First-principles data

* Ag3Pt5 (No. 166): r2SCAN (remark: doubtful) DOS within ~0.2 eV of E_F 0.626 states/eV per atom
* Ta2WFe (P4/mmm), spins alternating (100) planes: r2SCAN (remark: doubtful: it includes the strain energy of another functional's geometry) energy relative to the ferromagnetically initialized state 103.7 meV per Fe atom
* BaCoP2V (No. 119): WC total magnetic moment per atom 0.12 μ_B/atom
* AgAl5CuPt (No. 99), -1.5% uniaxial strain along [001]: PBEsol V/N 14.9 Å^3/atom
* MoO8WZr (No. 8), at 6 GPa: HSE12s theoretical direct gap E_g,dir 4.749 eV
* SrTaNO2 (Pmc21), +2% uniaxial strain along [010]: PET-MAD-S 1.6 (machine-learned potential) V/N 13.4 Å^3/atom
* Pd5Zn3 (Cmmm), +3% biaxial strain in the (010) plane: r2SCAN V/N 14.7 Å^3/atom
* CuInSn (No. 216), +2% uniaxial strain along [100]: PBEsol DOS within ~0.2 eV of E_F 0.363 states/eV per atom, avg. Fermi velocity v_F 11.59 10⁵ m/s, strain energy 1.220 meV/atom, longitudinal stress in uniaxial tension (+) or compression (−) 1.021 GPa
* CoGaInO6Sc (No. 146): r2SCAN V/N 10.5 Å^3/atom
* BeCu2S4Zr (No. 121): HSE06 theoretical energy gap 2.26 eV
* As4Ir4S3Te (No. 146): r2SCAN electron band mass 0.76 m₀
* HfNbF6 (P4/mmm), P4/mmm order with 67% unlike pairs: MACE-MPA-0 (machine-learned potential) ΔE vs. Fm-3m order 10.09 meV/atom